Simulation summary

[r²SCAN] C [Fd-3m], interstitial C next to interstitial H, charge 0, Cs symmetry, local vibrational mode: the highest of 7, mainly a stretch of C-H: harmonic frequency shift on replacing the defect's hydrogen with deuterium = -1024.9 cm^-1, harmonic frequency ratio r = ω(H)/ω(D) for deuterium substitution of the defect's hydrogen = 1.370, change in harmonic wavenumber when the defect's carbon-12 atom is replaced by carbon-13 = -8.8 cm^-1
[HSE06 ΔSCF on r2SCAN+rVV10 geometries] hydroxylated monoclinic HfO2(001) surface (7.6 bridging OH/nm²), surface Hf atom (bonded to 6 O, and to F of the adsorbate; 1.5 Å below the adsorbate-free surface's top heavy atom) beside reacted MoF6 (split into F5MoO (with O from the slab, on Hf) and F (on Hf)), adsorbate coverage of 0.95 per nm² (remark: its lab check passed, but had no case like this; its calibration, in a metal, may not carry over; other products may be lower; less sure for a transition metal in a compound): Hf 4f7/2 binding energy (referenced to the vacuum level of the adsorbate-free surface, calibrated to one measured line) = 21.99 eV
[r2SCAN+rVV10 on r2SCAN geometries] siloxane-reconstructed bare α-quartz SiO2(0001) after addition of HF at 7.0 nm⁻², recoil ejection of H2O from the surface, 1.44 nm² cell at 0 K, H2O (no covalent bonds to the surface, O 0.60 Å under the highest atom) kicked as a whole along the outward normal (remark: not checked against measurements): ΔE for removal of neutral H2O to infinity (all atoms frozen) = 0.88 eV
[r2SCAN on HSE06 geometries] cubic boron nitride, O–S defect pair (O_N–S_N), charge +1, spin 1/2, about Cs symmetry, nucleus: N with 4 B at 1.53 to 1.58 Å, 4.0 Å from the atom with the most spin (remark: this charge is never the stable one): N↑ − N↓ in the atom's Voronoi cell = 0.013 electrons
[HSE06-D3//r2SCAN+rVV10] SiH3(NMe2) adsorbed on a free monolayer of MoSe2, undissociated, 0.66 molecules/nm² (remark: not checked against measurements): adsorption energy E_ads (negative = exothermic) = -0.65 eV
[r2SCAN with semicore states] amorphous In-Zn mixed oxide with a molar In-to-Zn ratio of 1:1, Zn atom (bonded to 4 O at 1.94 to 2.03 Å), non-defective cell, melt-quench realization 6 (remark: such values missed their lab check; a learned potential made the glass): electric quadrupole interaction constant C_Q(⁶⁷Zn) = 13.4 MHz
[r2SCAN with HSE06 band edges] gallium aluminum phosphide (GaAl3P4) [P-43m, cubic], substitutional Ag on the Al site, chemically ordered alloy, growth conditions giving the lowest formation energy, Δμ(Ag) = 0 eV, Δμ(Al) = -1.42 eV with respect to elemental Ag and Al (remark: the defect may not keep this charge in a larger cell; not checked against measurements): defect formation energy at the valence band maximum (q = +2) = 2.61 eV
[HSE06] β-gallium sesquioxide, substitutional Li on the Ga site, charge 0, spin 1, on the Ga site with 4 O at a mean 1.84 Å, about C1 symmetry, nucleus: O with 3 Ga at 1.85 to 1.93 Å, 2.72 Å from the atom with the most spin: isotropic ¹⁷O hyperfine constant A_iso = -3.89 MHz, axial component of the ¹⁷O hyperfine tensor, (A∥ − A_iso)/2 = -3.17 MHz, ¹⁷O quadrupolar coupling constant CQ = 6.06 MHz, quadrupolar asymmetry parameter ηQ = 0.11, N↑ − N↓ in the atom's Voronoi cell = 0.041 electrons, PAW-sphere s spin population of the atom = 0.001 electrons
[r2SCAN+rVV10] amorphous Si3N4 with 4.3 NH2 and 4.3 NH per nm², reaction NH2* + H2S → SH* + NH3 (surface group's replacement), 1.16 nm² supercell (remark: its edge-sharing tetrahedra may be unusually reactive; one patch of a glass that a learned potential made): newly formed Si–S bond distance in the final state = 2.16 angstrom
[r²SCAN] Al vacancy close to the Si3N4/Al0.25Ga0.75N interface for the two polar orientations of Al0.25Ga0.75N, 5.8 Å into the Al0.25Ga0.75N from interface 1, the metal face, (0001), of Al0.25Ga0.75N against Si3N4, at a site bonded to 4 N, Fermi level at the VBM of Al0.25Ga0.75N, against fcc Al (remark: one site in one model; the defect moves or rebonds away from this site; not checked against measurements): formation energy, charge state +3 = 8.32 eV, formation energy, charge state +2 = 8.88 eV, formation energy, charge state +1 = 9.30 eV
[ωB97X-D3(BJ)] intermediate of the gas-phase silylation Pt(acac)2 + SiH2Cl2 → Pt(SiHCl2)(acac) + Hacac, singlet, whose only reacting bonds are the old Pt-O and the new Pt-Si; Hacac: acetylacetone (enol), acac: acetylacetonate: relative entropy at 298 K and 1 bar (vs. separated reactants) = -160.3 J/(mol K), d(Pt–H) of the additional bond between the reactants = 1.54 angstrom, Pt-H Mayer bond order (extra bond between the reactants) = 0.87, Σq_Hirshfeld (atoms of reactant 1) = 0.14 e
[G0W0@ωB97X-D3(BJ)//ωB97X-D3(BJ)] gaseous BMe2(NHtBu), name: (tert-butylamino)dimethylborane (remark: not checked against measurements): vertical ionization energy from occupied level 15 (counted from the HOMO, degenerate levels as one) = 21.7 eV, vertical ionization energy from occupied level 16 (counted from the HOMO, degenerate levels as one) = 22.5 eV, vertical ionization energy from occupied level 17 (counted from the HOMO, degenerate levels as one) = 24.5 eV, vertical ionization energy from occupied level 18 (counted from the HOMO, degenerate levels as one) = 27.7 eV
[PBE0-D3(BJ)/SMD//B3LYP-D4] rupture of the Si–Si bond in Si(SiH3)2F-SiH3 (a cluster representing silicon) by hydrolysis in aqueous medium with NH3 as promoter, 3 additional explicit H₂O, etchant at 1 mol L⁻¹, associative reaction path (remark: this method missed its lab check): relative Gibbs energy of the pre-reactive complex (25 °C, separated reactants as zero) = 23.4 kJ/mol, first transition-state free energy with respect to infinitely separated reactants (silicon–oxygen bond formation and hydrogen transfer, 25 °C) = 27.3 kJ/mol, ΔG for forming the first intermediate, an adduct, from the separate reactants at 25 °C = 24.5 kJ/mol, ΔG(TS2, Si–Si cleavage) vs. separated reactants at 25 °C = 47.6 kJ/mol, Gibbs free energy change at 25 °C from the separated reactants to the second intermediate, with the bond broken and a new group bonded to the central atom = 48.6 kJ/mol, free energy of the product complex with respect to the isolated reactants at 25 °C = -68.2 kJ/mol
[r²SCAN] intermetallic CuZn [Pm-3m, cubic], under [100] uniaxial tensile stress: transverse strain perpendicular to the loading direction and to [010] at 1% tensile strain = -0.5 %, transverse strain perpendicular to the loading direction and to [010] at 2.5% tensile strain = -1.2 %, transverse strain perpendicular to the loading direction and to [010] at 3.1% tensile strain = -1.4 %, transverse strain perpendicular to the loading direction and to [010] at 3.8% tensile strain = -1.7 %, transverse strain perpendicular to the loading direction and to [010] at 4.4% tensile strain = -2.0 %, transverse strain perpendicular to the loading direction and to [010] at 5% tensile strain = -2.3 %
[r²SCAN] amorphous Ga-Zn mixed oxide with a molar Ga-to-Zn ratio of 1:2, Zn atom (bonded to 3 O and 1 H; to 4 O without the defect; 1.68 Å from the defect) at interstitial H (charge -1; as H on metal; nearest metals Ga at 1.7 Å, Zn at 1.7 Å, Ga at 2.6 Å, Zn at 2.9 Å and Zn at 3.3 Å) (remark: not checked against measurements; a learned potential made the glass; usually not the lowest form at this charge; without the cell's charged background, about 0.2 eV higher per unit of positive charge; with the core hole its sign may differ): Zn 1s BE shift (initial state only) vs. mean Zn BE of the defect-free film = 0.40 eV, initial-state Zn 1s core-level shift (CLS) from the same atom's binding energy in the pristine structure = 0.81 eV
[rev-vdW-DF2] hydroxylated α-Al2O3(0001) slab bearing 15.3 bridging OH per square nanometer of surface, band of the symmetric N-C stretch of CH3 bonded to N (mixed with the bend of OH bonded to two Al; rock of CH3 bonded to N; one mode per cell) at the reacting site before the step O-H* + O-SiMe2(NMe2)* → (O)2SiMe2* + HNMe2 (earlier: SiMe2(NMe2)2 binds at O-H and loses NMe2 as HNMe2), cell area 1.4 nm²: mean bond length ⟨r⟩ of the stretching bonds = 1.461 angstrom